Rb3VTe4 (I-43m)
functional: HSE06
ΔEf: -0.83 eV/atom

Ta2MoGa2 (P4/mbm)
functional: PET-OMAD-S (machine-learned potential)
ΔEf: -0.23 eV/atom

TiFe2In (P4/mmm)
functional: MS0
remark: doubtful
ΔEf: -0.15 eV/atom

ScGa2InN4 (Pmm2)
functional: HSE06
ΔEf: -0.67 eV/atom

NbWMoTe6 (P3m1)
functional: rVV10
ΔEf: -0.17 eV/atom

Nb3Cr5C4 (P4mm), moments aligned ferromagnetically
functional: PBEsol
ΔEf: -0.28 eV/atom

Ti3MoCo2Si3 (Amm2)
functional: r2SCAN
ΔEf: -0.71 eV/atom

Pb3C (Cmme)
functional: r2SCAN
ΔEf: 0.86 eV/atom